Computed values

Ba11Sr3 in C2/m, Ca substituting for Sr (12-fold site), 1 in 6 by HSE06 → DOS within ~0.4 eV of E_F 1.518 states/eV per atom
Hf3Ta2C5 in C2/m, neutral Hf vacancy (site 1 of 2), 30-atom cell by HSE06 → DOS within ~0.4 eV of E_F 0.134 states/eV per atom
Al4 Mn1 Pt3 Y2 in P-4m2, neutral antisite Mn on the Pt sublattice (Mn_Pt) (4-fold site), 30-atom cell by HSE12s → DOS within ~0.4 eV of E_F 0.479 states/eV per atom, degree of spin polarisation around E_F 0.27 %, total spin moment per cell 16.22 Bohr magnetons, maximum local spin moment 4.351 Bohr magnetons
RuB2 in Pmmn, Be substituting for Ru, 1 in 8 by r2SCAN+SOC → DOS within ~0.4 eV of E_F 0.230 states/eV per atom
Sr4Mg3 in Cmmm, In substituting for Mg, 1 in 12 by TM → DOS within ~0.4 eV of E_F 1.083 states/eV per atom
Ir1 La1 in P6₃/mmc by HSE06 → DOS within ~0.4 eV of E_F 0.329 states/eV per atom
Ta4AlC3 in P63/mmc, Ag substituting for Al, 25% Ag by vdW-DF3-opt2 → DOS within ~0.4 eV of E_F 0.321 states/eV per atom
Au2 Ca1 Mg4 in P4₂/mnm, Na substituting for Ca (Na_Ca), 1 in 4 by PBEsol → DOS within ~0.4 eV of E_F 0.388 states/eV per atom